Calculated properties

At the PBEsol+DMFT level, rhombohedral CoNi2Al (R-3m) (fixed CoNi2Cu cell) shows a highest long-lived on-site d-electron moment in the paramagnetic (PM) phase of 0.972 μ_B, a max. instantaneous d moment of 1.665 μ_B and an effective mass enhancement of 2.293. According to PBEsol+DMFT, Ir2CoNi (C2/m) (+1.5% uniaxial strain along [100]) has a highest long-lived on-site d-electron moment in the paramagnetic (PM) phase of 0.844 μ_B, a max. instantaneous d moment of 1.649 μ_B and an effective mass enhancement of 1.769. According to PBEsol+DMFT, monoclinic SbFeO3 (Pm) (remark: not the ground state) has a highest long-lived on-site d-electron moment in the paramagnetic (PM) phase of 4.703 μ_B and a max. instantaneous d moment of 4.731 μ_B. According to PBEsol+DMFT, TbRu2B2 (I4/mmm) has a highest long-lived on-site d-electron moment in the paramagnetic (PM) phase of 0.114 μ_B, a max. instantaneous d moment of 1.494 μ_B and an effective mass enhancement of 1.103. At the PBEsol+DMFT level, orthorhombic Y2PdSi (Amm2) shows a highest long-lived on-site d-electron moment in the paramagnetic (PM) phase of 0.000 μ_B, a max. instantaneous d moment of 0.768 μ_B and an effective mass enhancement of 1.003. At the PBEsol+DMFT level, CaCuO2 (P4/mmm) shows a highest long-lived on-site d-electron moment in the paramagnetic (PM) phase of 0.230 μ_B, a max. instantaneous d moment of 0.790 μ_B and an effective mass enhancement of 2.048. According to PBEsol+DMFT, trigonal NiSe2 (P-3m1) has a highest long-lived on-site d-electron moment in the paramagnetic (PM) phase of 0.077 μ_B, a max. instantaneous d moment of 1.081 μ_B and an effective mass enhancement of 1.146. According to PBEsol+DMFT, antiperovskite Mn3HgN (remark: not the ground state) has a highest long-lived on-site d-electron moment in the paramagnetic (PM) phase of 3.377 μ_B and a max. instantaneous d moment of 3.567 μ_B. According to PBEsol+DMFT, tetragonal CaFeC (P4/nmm) has a highest long-lived on-site d-electron moment in the paramagnetic (PM) phase of 0.140 μ_B, a max. instantaneous d moment of 1.682 μ_B and an effective mass enhancement of 1.181. At the PBEsol+DMFT level, orthorhombic CrAu5 (Pmmm) shows a highest long-lived on-site d-electron moment in the paramagnetic (PM) phase of 4.473 μ_B and a max. instantaneous d moment of 4.537 μ_B. At the PBEsol+DMFT level, orthorhombic Co3NiCu2In2 (Fmmm) shows a highest long-lived on-site d-electron moment in the paramagnetic (PM) phase of 1.215 μ_B, a max. instantaneous d moment of 1.684 μ_B and an effective mass enhancement of 4.003. According to PBEsol+DMFT, orthorhombic PdNO2F6 (Cmmm) (at 1.5 gigapascals) has a highest long-lived on-site d-electron moment in the paramagnetic (PM) phase of 0.726 μ_B and a max. instantaneous d moment of 1.380 μ_B. According to PBEsol+DMFT, scheelite LuNbO4 has a highest long-lived on-site d-electron moment in the paramagnetic (PM) phase of 0.000 μ_B and a max. instantaneous d moment of 1.377 μ_B. According to PBEsol+DMFT, Ca2NiPtGa (Imm2) has a highest long-lived on-site d-electron moment in the paramagnetic (PM) phase of 0.029 μ_B, a max. instantaneous d moment of 0.932 μ_B and an effective mass enhancement of 1.088. According to PBEsol+DMFT, orthorhombic Ti2MoGe2Si4 (C222) has a highest long-lived on-site d-electron moment in the paramagnetic (PM) phase of 0.087 μ_B, a max. instantaneous d moment of 1.719 μ_B and an effective mass enhancement of 1.095. At the PBEsol+DMFT level, monoclinic VP2 (C2/m) (uniaxial strain ∥ [001]: -0.8%) shows a highest long-lived on-site d-electron moment in the paramagnetic (PM) phase of 0.090 μ_B, a max. instantaneous d moment of 1.786 μ_B and an effective mass enhancement of 1.147.